Calculated properties

Within r²SCAN+rVV10//rev-vdW-DF2, *CH3CH(CH3)CH(CH3)CH3 → *CH3CH(CH3)C(CH3)CH3 + *H over Ru(0001) (remark: not checked against measurements) is found to have a ΔE_rxn (species adsorbed separately) of -0.08 eV.
Within ωB97M-V/SMD//B3LYP-D4, the breaking of the silicon-silicon bond in SiH2(OH)-SiH(SiH3)2 (a molecular model of silicon) by the F⁻ ion in water (microsolvated by 3 extra waters, 1 mol/L etchant, associative route) (remark: this method missed its lab check; the change with temperature is unreliable) is found to have an activation free energy at 80 °C (largest rise from the reactants or any earlier minimum) of 47.1 kJ mol⁻¹ and a lg(k/s⁻¹) per bond from Eyring theory at 80 °C and c(etchant) = 1 mol/L of 5.9.
Within r²SCAN+rVV10, antipolar orthorhombic (Pbca) Hf0.5Zr0.5O2 co-doped with 12.5 cat.% In and 12.5 cat.% Nb (fully relaxed, single Hf12Zr12In4Nb4O64 SQS) is found to have an effective number of nearest neighbors of Nb of 6.6, an average bond length of Nb of 2.047 angstrom, an effective number of nearest neighbors of O of 3.4 and an average bond length of O of 2.128 angstrom.
hydrolytic cleavage of the aluminum–antimony bond of the AlSb model compound Al(OH)2(H2O)-SbH2 by H2O in an aqueous medium (+3 explicit H2O, pure H2O, hydrolysis) was studied in r²SCAN-D4/SMD//B3LYP-D4 (remark: this method missed its lab check; the metal has fewer neighbors than in many solids, so may react far more easily than its film; the metal may hold too few waters; ωB97M-V's barriers on metals are below measured ones), where its activation free energy at 25 °C (largest rise from the reactants or any earlier minimum) equals 21.9 kJ mol⁻¹ and its log10 of the per-bond transition state theory rate in s⁻¹ at 25 °C in pure H2O equals 9.0.
Within r²SCAN+rVV10, hexafluoroacetylacetone (enol) adsorbed on Si(111), with one H on each top Si atom (adsorbed without dissociation, 0.87/nm²) (remark: not checked against measurements; at best metastable, as a reacted form is lower in r2SCAN+rVV10) is found to have a ΔE_ads (negative means binding) of -0.38 eV.
gaseous IrF2Cl (name: chlorodifluoroiridium) was studied in B2GP-PLYP-D3(BJ)//ωB97X-D3(BJ) (remark: not checked against measurements; a ground state's spin is unsure), where its first adiabatic ionization energy equals 10.32 eV, its adiabatic electron affinity Eea equals 3.11 eV and its first VDE of the corresponding monoanion equals 3.37 eV.
a Si dangling bond (backed by two N and one O) near the interface of SiO2 on Si3N4 (0.7 Å into the amorphous Si3N4 from interface 2, total charge 0, reaction: Si-H → bare Si + H on a nearby anion) was studied in HSE06 + transition-state theory with a kT/h prefactor (remark: one path at one site in one model; more than one step, with one saddle converged; not checked against measurements), where its log10 of the ZPE-corrected forward rate constant in s⁻¹ at 125 °C equals -17.1, its log10 of the ZPE-corrected forward rate constant in s⁻¹ at 400 °C equals -4.6, its zero-point-corrected log10 of the reverse reaction rate in s⁻¹ at 125 °C equals -8.2 and its zero-point-corrected log10 of the reverse reaction rate in s⁻¹ at 400 °C equals 0.6.
the Ar–Xe pair (neutral atoms, isolated) (most stable electronic state found, E = 0 for the dissociated atoms) was studied in scalar-relativistic ωB97M-V (remark: the same calculation in r2SCAN missed its lab check on noble gases' repulsion below 80 eV), where its V(r = 0.6 Å) equals 1008.2 eV, its V(r = 0.7 Å) equals 612.9 eV, its V(r = 0.8 Å) equals 399.5 eV, its V(r = 0.9 Å) equals 271.9 eV, its V(r = 1 Å) equals 190.5 eV and its V(r = 1.1 Å) equals 135.0 eV.
Within ωB97M-V//PBE0-D3(BJ), the gas-phase reaction SnCp2 + H2O → SnCp(OH) + CpH (remark: not checked against measurements; the barrier from the reactants' complex may be much higher) is found to have a single-step enthalpy of the transition state relative to separated reactants at 298 K of 45.3 kJ mol⁻¹, a GTS − ΣG(separated reactants) at 298 K and 1 bar, one step of 87 kJ mol⁻¹, a GTS − ΣG(separated reactants) at 500 K and 1 bar, one step of 117 kJ mol⁻¹ and a GTS − ΣG(separated reactants) at 700 K and 1 bar, one step of 146 kJ mol⁻¹.
Within optB88-vdW//rev-vdW-DF2, the reaction CH3CH2CH2C* → CH3CH2CHC* + H* on Si-terminated hexagonal MoSi2(10-11) (remark: not checked against measurements) is found to have a ΔE_rxn (species adsorbed separately) of -0.13 eV.
An O atom (bonded to 2 Si at 1.62 to 1.73 Å with an angle of 153°; 1.7 Å from the defect's centre; at the Si/SiO2 interface at the channel's upper face) at a Si dangling bond (backed by two Si and one O) (charge -1; 0.2 Å into the Si from the Si/SiO2 interface at the channel's upper face) in a stack of La-doped HfO2/SiO2 bilayer on the Si(001) substrate was studied in HSE06 ΔSCF (remark: atoms' shifts narrowly missed their lab check; one small model of the interface), where its shift in the oxygen 1s binding energy from its average in the interior of the amorphous SiO2 on the channel's upper face in the structure without the defect equals -2.23 eV.
COH(ads) → CO(ads) + H(ads) on IrAl(110) with mixed Al/Ir termination was studied in harmonic transition-state theory on r²SCAN+rVV10//rev-vdW-DF2 (remark: the same calculation in rev-vdW-DF2 missed its lab check on barriers; the saddle is mainly another motion than the bond's breaking), where its log₁₀ of the forward rate constant kf (s⁻¹) at 200 °C equals 5.0, its log₁₀ of the forward rate constant kf (s⁻¹) at 300 °C equals 6.5, its log₁₀ of the forward rate constant kf (s⁻¹) at 400 °C equals 7.5 and its log10 kb (s⁻¹ per site, unit coverages) at 300 °C equals -9.5.
Within RPBE, the Al adatom on Al-terminated D022 Al3Nb(110) (ideal cut, lowest-energy termination) (remark: the same calculation in r2SCAN missed its lab check on pure metals' adatoms) is found to have a hopping barrier along [-110] of 0.84 eV, a ΔEf + ΔEm for diffusive transport along [-110], stoichiometric crystal at 300 °C of 1.41 eV, an activation energy for migration across [-110] of 0.94 eV and a Q⊥ (E_f + Em) for diffusion perpendicular to [-110], stoichiometric crystal at 300 °C of 1.51 eV.
Within rev-vdW-DF2, the reaction Ru(C2H5)F4* + H* → RuF4* + C2H6* on Al-terminated RuAl(100) (remark: the saddle is only one stage's, and another may be higher; a much lower path may exist; DFT didn't follow the whole path) is found to have a transition-state Ru–C bond length for the bond being broken of 2.25 angstrom, a transition-state C–H distance for the bond being formed of 1.53 angstrom, a rigid-slab imaginary frequency at the first-order saddle point, given as a positive number of 425 1/cm, a net Bader charge of the adsorbate at the transition state of -2.49 e and a ΔZPE‡ (forward) of 0.04 eV.
Within DFT-r2SCAN, a Zn atom (bonded to 4 O; 3.37 Å from the defect) at interstitial H (charge +1; as a hydroxyl; nearest metals Ga at 2.4 Å, Zn at 2.4 Å, Zn at 2.6 Å, Ga at 3.2 Å and Zn at 3.4 Å) in amorphous In-Ga-Zn oxide (In:Ga:Zn = 1:3:6) (remark: such values missed their lab check; a learned potential made the glass) is found to have a QCC C_Q for Zn-67 of 19.2 MHz and a quadrupole asymmetry parameter η of 0.65.
Within B3LYP-D4/C-PCM, the second transition state in the aqueous cleavage of the Si-Si bond of SiF3-Si(SiH3)3 (a cluster model of silicon) by water (3 further explicit waters, in pure water, associative path; at this point: Si-Si breaks) is found to have a distance between the central Si and the leaving Si of 3.131 angstrom and a modulus of the imaginary frequency ωi of 79 1/cm.
the gas-phase dissociative electron attachment e⁻ + HfCl2(OMe) → HfCl(OMe)⁻ + Cl was studied in r²SCAN-D4//ωB97X-D3(BJ) (remark: not checked against measurements), where its thermochemical reaction threshold ΔE(0 K) equals 4.66 eV.
Within r²SCAN+rVV10, the etch step (*O)2TiF2 + H2O(g) → (*O)TiF2(OH) + *OH (H2O breaking the Ti-O back bond; once the site has reacted with 1 HF; Ti in place of the reacting Si atom; the site also has a dative bond to *OH) on low-cristobalite SiO2(101) carrying 4.9 single silanol (≡Si–OH) sites per nm² (periodic slab with a lateral area of 1.63 nm²) is found to have a final-state length of the newly formed Ti–O bond of 1.83 angstrom and a final-state length of the newly formed O–H bond of 0.97 angstrom.
An O atom (bonded to 2 Ga and 1 Zn; 3.53 Å from the defect) at an O vacancy (charge +2; the missing O was bonded to 1 In and 2 Ga; nearest metals In at 2.0 Å, Ga at 2.7 Å, Ga at 3.0 Å, Ga at 3.2 Å and Ga at 3.7 Å) in low-density amorphous InGaZnO4 (4.75 g/cm³) was studied in LAK on r²SCAN geometries (remark: such values missed their lab check; a learned potential made the glass; includes a lasting rearrangement of the glass), where its oxygen-17 quadrupolar coupling C_Q equals 3.95 MHz.
Within HSE06 (partly with r²SCAN force constants) + T-matrix and Boltzmann transport, antimony replacing carbon in 4H-silicon carbide (4H phase, C h-site, charge state 0, spin moment 1 μB per defect, defect density 1e20 cm^-3, averaged over crystal directions) (remark: the same calculation in r2SCAN missed its lab check; leaves out scattering by the defect's spin or reorientation; from a small supercell, whose images affect the defect strongly) is found to have a lattice thermal conductivity reduction at 300 K of 68 % and an additional thermal resistivity at 300 K of 4.6 m K/kW.
Within scalar-relativistic CCSD(T), the B–Tc pair (neutral atoms, isolated) (most stable electronic state found, E = 0 for the dissociated atoms) (remark: not checked against measurements) is found to have a V(r = 0.125 Å) of 9917.2 eV, a V(r = 0.15 Å) of 7167.4 eV, a V(r = 0.2 Å) of 4205.8 eV, a V(r = 0.25 Å) of 2723.7 eV, a V(r = 0.3 Å) of 1817.8 eV and a V(r = 0.35 Å) of 1240.5 eV.
*SiCl(CH3)3 → *Si(CH3)3 + *Cl over Mo(110) was studied in rev-vdW-DF2, where its transition-state Si–Cl bond length for the bond being broken equals 2.46 angstrom, its rigid-slab imaginary frequency at the first-order saddle point, given as a positive number equals 133 1/cm, its net Bader charge of the adsorbate at the transition state equals -0.24 e and its ΔZPE‡ (forward) equals -0.01 eV.
Within LAK ΔSCF on r²SCAN geometries, an N atom (bonded to 1 Al at 1.83 Å and 4 Ta at 2.13 to 2.16 Å; bonded to the added Al; 1.5 Å into the electrode from the electrode's outer plane) at Al on Ta's site (0.3 Å outside the electrode's outer plane) in a stack of amorphous Al2O3 between TaN(001) electrodes with 4.8 more O per nm² (remark: atoms' shifts narrowly missed their lab check; one small model of the interface; the stack has a lower, rebuilt form) is found to have a N 1s chemical shift relative to the same atom in the absence of the defect of -1.12 eV.
H3O⁺-mediated hydrolysis of the Si–C bond of the SiC or SiCO model cluster Si(CH2SiH3)2(OH)-CH2SiH3 in water (dissociative reaction path, 1 M etchant, 3 added explicit waters) was studied in ωB97M-V/SMD//B3LYP-D4 (remark: this method missed its lab check; probably too high, as the hydronium must stay beside the bond), where its relative Gibbs energy of the pre-reactive complex (25 °C, separated reactants as zero) equals 25.3 kJ mol⁻¹, its G(TS1) − G(separated reactants) for H transfer at 25 °C equals 156.3 kJ mol⁻¹, its G_rel of the first intermediate (uncleaved bond) at 25 °C, referenced to the free reactants equals 130.2 kJ mol⁻¹, its G_IM2 − ΣG(isolated reactants) at 25 °C (bond-cleaved intermediate with the vacated site unoccupied) equals 122.5 kJ mol⁻¹, its Gibbs energy of the third intermediate relative to the separated reactants (with the bond broken and nothing in its place, 25 °C) equals 113.2 kJ/mol and its Gibbs free energy of the product complex relative to the separated reactants at 25 °C equals -50.8 kJ mol⁻¹.
Within r²SCAN+rVV10, polar orthorhombic (Pca21) Hf0.5Zr0.5O2 with Ce on 6.25% of the cation sites ((111) film at -2% biaxial strain, one quasi-random Hf15Zr15Ce2O64 cell, uniform polarization reversal with the polar and spacer layers swapping roles) is found to have a saddle-point volume per cation site of 33.75 Å3 and a calculated band gap Eg (at the transition state) of 2.62 eV.
A Hf atom (in C12H15HfO; bonded to O and 10 C, and to O of the surface) of the adsorbed product of the step O-Hf(MeCp)2(OMe)* + H2O → O-Hf(MeCp)2(OH)* + MeOH (earlier: Hf(MeCp)2Me(OMe) binds at O-H and loses Me as CH4) on hydroxylated monoclinic HfO2 (-111) facet with 2.3 terminal OH and 2.3 μ-OH groups per nm² (adsorbed at an areal density of 0.76/nm²) was studied in PBEsol ΔSCF on r²SCAN+rVV10 geometries (remark: its lab check passed, but had no case like this; its calibration, in a metal, may not carry over; the product may have lower forms; less sure for a transition metal in a compound), where its Hf 4f7/2 binding energy (referenced to the vacuum level of the adsorbate-free surface, calibrated to one measured line) equals 21.00 eV.
Within transition-state theory with Eckart tunneling on PW6B95-D3(BJ)//ωB97X-D3(BJ), the vapor-phase oxidative addition (OA) step Co(CO)3 + HCl → CoHCl(CO)3 (remark: the same calculation in ωB97M-V missed its lab check on rates; overstated, as the saddle lies below the reactants; may be far slower at low pressure) is found to have a log10 of the bimolecular rate constant in cm³/(molecule·s) at 100 °C (high-pressure limit) of -11.7, a log10 of the bimolecular rate constant in cm³/(molecule·s) at 200 °C (high-pressure limit) of -11.7, a log10 of the bimolecular rate constant in cm³/(molecule·s) at 300 °C (high-pressure limit) of -11.6 and a log10 of the bimolecular rate constant in cm³/(molecule·s) at 400 °C (high-pressure limit) of -11.6.
Within ωB97M-V//ωB97X-D3(BJ), the gas-phase dissociation SiEt(OMe)⁻ → SiEt⁻ + OCH3 (remark: not checked against measurements) is found to have a dissociation energy D_0 of 4.03 eV.
Within scalar-relativistic r²SCAN, the K–Zn pair (neutral atoms, isolated) (most stable electronic state found within the spin-unrestricted approach) is found to have a net unpaired electron count at an internuclear distance of 0.2 Å of 5, a net unpaired electron count at an internuclear distance of 0.25 Å of 1, a net unpaired electron count at an internuclear distance of 0.3 Å of 1, a net unpaired electron count at an internuclear distance of 0.35 Å of 1, a net unpaired electron count at an internuclear distance of 0.4 Å of 1 and a net unpaired electron count at an internuclear distance of 0.45 Å of 1.
the Kr–Pd pair (neutral atoms, isolated) (collision: head-on, energy: CM frame, electronic state: lowest found) was studied in scalar-relativistic MP2 (remark: not checked against measurements), where its distance of closest approach at 1 eV equals 2.007 angstrom, its distance of closest approach at 3 eV equals 1.852 angstrom, its distance of closest approach at 10 eV equals 1.632 angstrom, its distance of closest approach at 30 eV equals 1.399 angstrom, its distance of closest approach at 100 eV equals 1.133 angstrom and its distance of closest approach at 300 eV equals 0.904 angstrom.
H interstitial near the amorphous ZrO2/amorphous Al2O3 interface (site in a-ZrO2 at 2.8 Å from interface no. 1, bound to 1 O in the +1 state and to 2 Zr in the -1 state) was studied in TASK (remark: one site in one model; a metastable level in HSE06; the H stays a proton, with its electrons on the stack's own atoms; the same calculation in HSE06 missed its lab check), where its defect level (0/-1) above EV of a-ZrO2 equals 2.71 eV.
Within transition-state theory on CCSD(T)//PBE0-D3(BJ), the gas-phase reaction SnH3(SiH3) → SnH2 + SiH4 (remark: not checked against measurements) is found to have a log10[k∞(200 °C)/s⁻¹] of -2.2, a log10[k∞(300 °C)/s⁻¹] of 0.5 and a log10[k∞(400 °C)/s⁻¹] of 2.4.